α-Al2O3 (R-3c), Hf on Al's site next to Zr on Al's site, charge +1, spin 1/2, about C3 symmetry, nucleus: Al with 6 O at 1.83 to 2.01 Å, 3.49 Å from the atom with the most spin, mean of 3 alike | HSE06 (remark: the isotropic part lacks core polarization) | isotropic hyperfine parameter a for ²⁷Al: 2.84 MHz | ²⁷Al anisotropic hyperfine constant b (A∥ = a + 2b): 0.46 MHz
w-AlN, pair made of a titanium-for-aluminum substitution and a zirconium-for-aluminum substitution, charge -1, spin 1/2, about Cs symmetry, nucleus: Al with 4 N at 1.85 to 1.91 Å, 4.08 Å from the atom with the most spin, mean of 2 alike | PBEsol on HSE06 geometries (remark: the ground state is unsure; the isotropic part lacks core polarization) | isotropic hyperfine parameter a for ²⁷Al: -2.70 MHz | ²⁷Al anisotropic hyperfine constant b (A∥ = a + 2b): 1.35 MHz